When Ta_Si at the Si core of the basal-plane 30° Shockley partial dislocation in hexagonal carborundum in P6₃mc (4H polytype, Burgers vector 1/3⟨1-100⟩, line along ⟨11-20⟩, glide plane (0001), core structure: glide set, with its core atoms paired along the line, one defect per 12.3 Å of line) is calculated with dielectric-dependent r2SCAN hybrid on r2SCAN geometries (remark: the same calculation in r2SCAN missed its lab check in Si), the dislocation binding energy of the defect with charge +1, positive if attractive is 0.76 eV.
We ran dielectric-dependent r2SCAN hybrid on r2SCAN geometries on Ru on Si's site at the 90° Shockley partial in Si in Fd-3m (Burgers vector 1/6⟨112⟩, line along ⟨110⟩, glide plane (111), core structure: glide set, with the single-period reconstruction, one defect per 15.4 Å of line) (remark: the same calculation in r2SCAN missed its lab check) and found that its dislocation binding energy of the defect with charge 0, positive if attractive is 0.65 eV.